{"formula": "petedunnite (CaO₆Si₂Zn)", "xc": "r²SCAN", "magnetization M [μB/atom]": 0.0}
{"formula": "YBiV2O8", "sg": "I-4", "xc": "r²SCAN, for one domain at 0 K", "magnitude of the longitudinal piezoelectric coefficient d_33 along c [pC/N]": 0.0}
{"formula": "bismuth indate (BiInO₃)", "sg": "Pnma", "xc": "r²SCAN", "ρ [g/cm^3]": 8.99, "energy relative to competing phases [meV/atom]": 36, "energy of cohesion [eV/atom]": 4.17}
{"formula": "calcium copper fluoride (CaCuF₄)", "sg": "I4/mcm", "xc": "r²SCAN+rVV10", "largest atomic magnetic moment [μB]": 0.77, "net magnetization [T]": 0.00, "energy advantage of parallel spin alignment over the best alternative arrangement [meV per magnetic atom]": -2}